Formula; Space group; System; Method; DOS near E_F (about ±0.4 eV) [states/eV per atom]
AlNY3; Pm-3m; Pb_Al defect, substituted fraction x = 1/7; DFT-LDA; 0.409